DFT results

Ga2AlN3 [Imm2], substitutional gadolinium on the gallium site
functional: r2SCAN with HSE06 band edges
number of unpaired electrons outside 4f shells in charge state +1: 1
number of unpaired electrons outside 4f shells in charge state 0: 0.00

zircon-type calcium chromate, substitutional dysprosium on the calcium site
functional: r2SCAN with HSE06 band edges
remark: further charges may be stable; Its formation energy is below zero at every Fermi level, so either the crystal takes up this defect in bulk, or a competing phase that would limit it isn't listed
number of unpaired electrons outside 4f shells in charge state +1: 0.00
number of unpaired electrons outside 4f shells in charge state 0: 1

Sr2Al6O11 [Pnnm], substitutional erbium on the strontium site, 4g (0.04, 0.15, 0)
functional: r2SCAN with HSE06 band edges
remark: further charges may be stable
number of unpaired electrons outside 4f shells in charge state +1: 0.00
number of unpaired electrons outside 4f shells in charge state 0: 1

Ba2(BO3)Br [P-3m1], Pr on Ba's site, site 2d at 1/3 2/3 0.07
functional: r2SCAN with HSE06 band edges
remark: further charges may be stable
number of unpaired electrons outside 4f shells in charge state +1: 0.00
number of unpaired electrons outside 4f shells in charge state 0: 1

TlCd(NO2)3 [R3], Tb on Cd's site
functional: r2SCAN with HSE06 band edges
remark: further charges may be stable
number of unpaired electrons outside 4f shells in charge state +1: 0.00
number of unpaired electrons outside 4f shells in charge state 0: 1

BaTb2S4 [Pnma], Ba on Tb's site, site 4c at 0.07 0.25 0.39
functional: r2SCAN+rVV10 with HSE06 band edges
remark: further charges may be stable
number of unpaired electrons outside 4f shells in charge state 0: 1
number of unpaired electrons outside 4f shells in charge state -1: 0.00

TlDySe2 [R-3m], native dysprosium interstitial
functional: r2SCAN+rVV10 with HSE06 band edges
number of unpaired electrons outside 4f shells in charge state +3: 0.00
number of unpaired electrons outside 4f shells in charge state +2: 1
number of unpaired electrons outside 4f shells in charge state +1: 0.00
number of unpaired electrons outside 4f shells in charge state 0: 1
number of unpaired electrons outside 4f shells in charge state -1: 0.00

Tb3CuSnS7 [P6_3], copper-on-terbium antisite defect
functional: r2SCAN with HSE06 band edges
remark: further charges may be stable
number of unpaired electrons outside 4f shells in charge state 0: 0.00
number of unpaired electrons outside 4f shells in charge state -1: 1
number of unpaired electrons outside 4f shells in charge state -2: 0.00
number of unpaired electrons outside 4f shells in charge state -4: 0.00

CsErCdTe3 [Cmcm], erbium-on-cadmium antisite defect
functional: r2SCAN+rVV10 with HSE06 band edges
remark: further charges may be stable
number of unpaired electrons outside 4f shells in charge state +1: 0.00
number of unpaired electrons outside 4f shells in charge state 0: 1

chalcopyrite copper aluminum sulfide, substitutional gadolinium on the copper site
functional: r2SCAN with HSE06 band edges
remark: further charges may be stable
number of unpaired electrons outside 4f shells in charge state +2: 0.00
number of unpaired electrons outside 4f shells in charge state 0: 0.00
number of unpaired electrons outside 4f shells in charge state -1: 1
number of unpaired electrons outside 4f shells in charge state -2: 0.00

PdSe2O5 [C2/c], Er on Pd's site
functional: r2SCAN+rVV10 with HSE06 band edges
remark: further charges may be stable
number of unpaired electrons outside 4f shells in charge state +1: 0.00
number of unpaired electrons outside 4f shells in charge state 0: 1

KBOF2 [P2_1/c], substitutional praseodymium on the potassium site, Wyck. 4e, frac. coords [0.35, 0.72, 0.85]
functional: r2SCAN with HSE06 band edges
remark: further charges may be stable
number of unpaired electrons outside 4f shells in charge state +2: 0.00
number of unpaired electrons outside 4f shells in charge state +1: 1
number of unpaired electrons outside 4f shells in charge state 0: 2